Computed values

According to DFT (LDA), GaPdRhNi (space group F-43m) (under biaxial strain of -1% in the (001) plane) has a V/N of 13 Å3/atom. According to rev-vdW-DF2, Mo3WSe3Te5 (space group P3m1) has a V/N of 23 Å3/atom. At the DFT-r2SCAN level, Ni6Pt4Co3Fe (space group Pm) shows a V/N of 12 Å3/atom. According to DFT-r2SCAN, Pd5Co (space group Amm2) has a V/N of 15 Å3/atom. According to rev-vdW-DF2, Al2SSe2 (space group P-3m1) has a V/N of 21 Å3/atom. At the DFT-r2SCAN level, MoCr4Hf2Ta (space group Pmmm) shows a V/N of 15 Å3/atom. According to DFT-r2SCAN, NbTa4CrGe6 (space group P2/m) has a V/N of 18 Å3/atom. At the DFT-PBEsol level, Rh2TiB4 (space group Immm) shows a V/N of 9 Å3/atom.